First-principles data

Compound & Space group & Method & Formation energy [eV per atom] \\
\hline
InH3 & Immm & r2SCAN+D3(BJ) & 0.4 \\